Calculated properties

Cu2ZnSnSe3S (space group Cm) by HSE06 -> formation energy referenced to the P-42m phases of Cu2ZnSnS4 and Cu2ZnSnSe4 4.461 meV per atom
Cu2ZnSnSe2S2 (space group Cmm2) by LAK (remark: doubtful: it includes the strain energy of another functional's geometry) -> formation energy referenced to the P-42m phases of Cu2ZnSnS4 and Cu2ZnSnSe4 8.326 meV per atom